{"compound": "monolayer GaInTe3 in the α-In2Se3 structure with atomic sequence Te–Ga–Te–In–Te from bottom to top", "system": "the polar form is the one with its fourfold metal below, in the reversed form with its fourfold metal above, on the polar form's lattice", "method": "DFT-PBEsol", "remark": "not checked against measurements", "electrostatic potential step (vacuum above minus below) [V]": 0.745}
{"compound": "heterobilayer with HfS2 on top of polar CuGaP2Se6", "system": "√3×√3 on 1×1 cells, rotated by 30°, the polar layer strained to fit, the polar layer's dipole towards HfS2, which lies on its side with the Cu", "method": "rev-vdW-DF2", "remark": "not checked against measurements", "electrostatic potential step (vacuum above minus below) [V]": 0.154}